Computed values

Crystal  Symmetry  System  Functional  Remark  Result
FeTeO$_3$F  P2$_1$/c, no. 14  point defect $\mathrm{Cu_{i}}$ (q = 0), 48-atom cell  WC  not the ground state  net spin moment of the cell 39 μB; largest spin moment on one atom 3.916 μB
Be$_4$KAs$_3$  P4/mmm, no. 123  point defect $\mathrm{V_{As}}$ (q = 0) (8-fold site), 32-atom cell, from the pure elements  r²SCAN  doubtful  formation energy 3.15 eV